Calculations on Ru at the Σ9 (111)/(-1-15)[1-10] asymmetric tilt grain boundary in fcc Cu (replacing Cu, 1.0 solute atoms per nm²) with r²SCAN (remark: a lower structure may exist) yield a nearest-neighbour Ru–Cu spacing (minimum) of 2.54 Å, a Bader partial charge on the Ru solute of -0.23 e and an additional expansion perpendicular to the boundary plane vs. the clean boundary of 0.02 Å.